Simulation summary

La₂EuO₂ (I4/mmm, #139) by DFT (r2SCAN) -> magnetic moment 0.00 μB/atom
Tm2RhGe2 (C2/m), (20-1) surface by DFT (r2SCAN) -> WF 3.07 eV
In₃₂GaBi₃₁O (001) surface (Pm, #6) by r2SCAN+rVV10 -> surface energy γ 0.30 J/m2
Ca5Bi2Mg2TeI6 (P3m1), (10-17) surface by DFT (r2SCAN) -> surface energy γ 0.24 J/m2
CuAu₂TaTe₄ (P4̄2m, #111) by HSE06 with spin-orbit coupling -> calculated band gap 1.33 eV
Be11Al2Si11P24 (C2), (11-1) surface by DFT (r2SCAN) -> surface energy γ 1.31 J/m2
chalcopyrite magnesium silicon arsenide (I4̄2d, #122) by HSE06+D3 -> formation energy -0.37 eV atom⁻¹
Sm₆WMo₅O₁₈ (P2₁, #4) by r2SCAN+U -> shear modulus μ 70 GPa, Young's modulus 188 GPa
tin telluride (Ama2, #40) by r2SCAN+rVV10 -> magnetic moment 0.00 μB/atom
CaGe₃Se₆ (R3, #146) by DFT (r2SCAN) -> B0 24 GPa
BeGaPSe (R3m) by the study of doping limits (r2SCAN+rVV10, against HSE06's band edges) -> p-type pinning energy relative to the VBM -0.04 eV, n-type Fermi-level limit below EC 0.52 eV, lower of the two doping limits, each measured into the gap from its band edge -0.04 eV
SrPtSn (213̄0) surface (P6̄2m, #189) by DFT (PBEsol) -> surface energy γ 0.89 J/m2
Zr₂SbN₂ (P3̄m1, #164) by DFT (r2SCAN) -> shear modulus μ 36 GPa, Young's modulus 100 GPa
Nd7ThRu8O24 (Pm) by DFT (r2SCAN) -> shear modulus μ 60 GPa, Young's modulus 163 GPa
CsThIr₄Si₄ (P4/mmm, #123) by r2SCAN+rVV10 -> formation energy -0.76 eV atom⁻¹
Ta₃Zn₂N₂ (P6₃/mmc, #194) by DFT (r2SCAN) -> formation energy -0.63 eV atom⁻¹
Hg₇Be₈SnTe₁₆ (P4̄, #81) by r2SCAN+rVV10 -> formation energy -0.27 eV atom⁻¹
Ti6Ge5 (Ibam), (001) surface by DFT (r2SCAN) -> WF 3.55 eV
SrCaBi₆ (Fm3̄m, #225) by r2SCAN+rVV10 -> B0 50 GPa
Rb₂CuTaTe₂Se₂ (Fdd2, #43) by r2SCAN+rVV10 -> B0 18 GPa
gallium vanadate (C2/m, #12) by DFT (r2SCAN) -> shear modulus μ 49 GPa, Young's modulus 133 GPa
La₂AcBC₂N (Cmcm, #63) by DFT (r2SCAN) -> formation energy -0.69 eV atom⁻¹
Y₇ScO₁₂ (213̄4) surface (R3̄, #148) by DFT (r2SCAN) -> surface energy γ 1.35 J/m2
NiCu₃ (Cmmm, #65) by DFT (r2SCAN) (remark: the magnetic order is undecided) -> maximum local moment m_max 0.40 Bohr magnetons, μ0M 0.09 T, magnitude of the spin polarisation P at the Fermi energy 21 %, energy by which FM order is favored over the best competing order 0.0 meV per magnetic atom
KTlTa₂Te₂O₁₂ (Imm2, #44) by hybrid DFT (HSE06) -> calculated Eg^dir 4.68 eV, mass density 6.47 g/cm³, decomposition energy (negative if stable) 0 meV per atom
CuTiRuO6 (Cmmm), (010) surface, slab: large by DFT (r2SCAN) -> DFT-r2SCAN adsorption energy of atomic fluorine 1.75 eV
InV₂O₄ (I4₁/amd, #141) by DFT (r2SCAN) -> shear modulus μ 42 GPa, Young's modulus 118 GPa
V(NH3)O2F (Pc) by r2SCAN+D4 -> shear modulus μ 25 GPa, Young's modulus 60 GPa
NaLi2AlS3 (Pnma) by HSE06+D3 -> magnetic moment 0.00 μB/atom
Sc₂Al₂C₃ (R3̄m, #166) by DFT (r2SCAN) -> calculated band gap 0.19 eV
AgAlHfSe4 (P4122), (110) surface, slab: large by the study of adsorption in HSE06 (starting from r2SCAN's structures) -> E_ads of CO (HSE06) -0.71 eV
SrAgSi (P6̄m2, #187) by DFT (PBEsol) -> shear modulus μ 24 GPa, Young's modulus 62 GPa